Simulation summary

SrFe3Ge (P4/nmm) | DFT-PBE | formation energy from the elements 0.1 eV atom⁻¹
FePtNi2 (Pmma) | PET-OMat-S (machine-learned potential) | formation energy from the elements -0.2 eV atom⁻¹
TaCu (P6̄m2) | DFT-PBEsol | formation energy from the elements 0.3 eV atom⁻¹
VGe₂Sb (R3m) | DFT-PBE (remark: doubtful: it includes the strain energy of another functional's geometry) | formation energy from the elements 0.2 eV atom⁻¹
HfTaMoSi₆ (P2) | MACE-MPA-0 (machine-learned potential) | formation energy from the elements -0.4 eV atom⁻¹
Ag₆MnV₂F₁₈ (P1̄) | PBE+U | formation energy from the elements -2.2 eV atom⁻¹
ordered Ge₀.₅Si₀.₅O₂ (F4̄3m) | DFT-PBEsol | formation energy from the elements -2.2 eV atom⁻¹
PbMn5SeTe5 (P3m1) | MACE-MPA-0 (machine-learned potential) | formation energy from the elements -0.2 eV atom⁻¹
MgMn₅S₃Se₃ (P3m1) | SevenNet-0 (machine-learned potential) | formation energy from the elements -0.6 eV atom⁻¹
Mg₃Zn₃TeS₂Se₃ (P31m) | PET-OMat-S (machine-learned potential) | formation energy from the elements -1.0 eV atom⁻¹
Ag₃In₄ (I4/mmm) | PET-OMat-S (machine-learned potential) | formation energy from the elements 0.0 eV atom⁻¹
Mg₃ScGaO₆ (R3m) | DFT-PBE (remark: doubtful: it includes the strain energy of another functional's geometry) | formation energy from the elements -2.8 eV atom⁻¹
Bi4Ti3O12 (C2/m) | DFT-PBE | formation energy from the elements -2.1 eV atom⁻¹
HfPtS₄ (P2/m) | DFT-PBE (remark: doubtful: it includes the strain energy of another functional's geometry) | formation energy from the elements -1.0 eV atom⁻¹
CuBi₂AlSe₅ (P3m1) | rVV10 (remark: doubtful: it includes the strain energy of another functional's geometry) | formation energy from the elements -0.3 eV atom⁻¹
TiMoRu₂Si₂ (Pmc2₁) | DFT (LDA) (remark: doubtful: it includes the strain energy of another functional's geometry) | formation energy from the elements -0.6 eV atom⁻¹
MnSn3Te4 (Pm-3m) | DFT-PBE (remark: not the ground state) | formation energy from the elements -0.2 eV atom⁻¹
NaBaTiBiO6 (F-43m) | TPSS (remark: doubtful: it includes the strain energy of another functional's geometry) | formation energy from the elements -2.1 eV atom⁻¹
YMn₃Hf₃Ge₆ (P6mm) | DFT-PBEsol | formation energy from the elements -0.3 eV atom⁻¹
CaNaO₂ (P4/mmm) | r²SCAN+rVV10 (remark: doubtful: it includes the strain energy of another functional's geometry) | formation energy from the elements -2.0 eV atom⁻¹
ordered Ta₁.₆Nb₀.₄B (C2/m) | r²SCAN+rVV10 | formation energy from the elements -0.4 eV atom⁻¹
AgBiSe₂ (P4/mmm) | DFT (LDA) | formation energy from the elements -0.1 eV atom⁻¹; vs measured: AgBiSe2 (P-3m1): formation enthalpy = -94.1 kJ/mol (298 K, EMF)
Ag2MgHgAs2S6 (P1) | PET-OMat-S (machine-learned potential) | formation energy from the elements -0.3 eV atom⁻¹
PrCo₆Ge₆ (Cmcm) | DFT-PBE | formation energy from the elements -0.3 eV atom⁻¹